DFT results

Calculations on In2CrCl4 [I4/mmm] with DFT-HSE06 yield a magnitude of the largest Cr magnetic moment within atomic spheres of 3.47 μB. Calculations on HfRhIrGa [I-4m2] with DFT-r2SCAN yield a G of 92.3 GPa, a tensile modulus of 243 GPa, a Poisson's ratio (μ) of 0.32, a mass per unit volume of 14.6 g/cc, a bulk modulus −V(∂P/∂V) of 221 GPa and a universal elastic anisotropy (AU) of 0.54.